DFT results

We ran r2SCAN+rVV10 on Rb4CeSc3Te8 [R-3m] and found that its EFG tensor eigenvalue V_zz for Sc is -0.46 ×10²¹ V/m², its η_Q(Sc) is 0.65, its magnitude of e²qQ/h at the Sc site is 2.44 MHz and its position of the highest-frequency peak in the scandium NQR spectrum is 0.500 MHz.
When Cr4MnS8Zn [#216] is calculated with r2SCAN + SOC, the local orbital moment on Mn for spin quantisation along the a axis is 0.003 μB and the local orbital moment on Cr for spin quantisation along the a axis is -0.019 μB.
We ran r2SCAN+rVV10 on C14H11EuN2O11 [#2] and found that its electron DOS mass m_de is 14 mₑ, its effective density of states for electrons at room temperature is 1.3e+21 per cm³, its energy offset of the next same-spin conduction band is 0.01 eV, its E_CBM(opposite spin) − E_CBM is 2.21 eV, its hole eff. mass is 25 mₑ and its valence band DOS mass is 7.3 mₑ.
We ran r2SCAN meta-GGA on H5K2Mn [#123] and found that its hole effective mass in the ab plane is 46 mₑ and its hole effective mass along the c axis is 0.30 mₑ.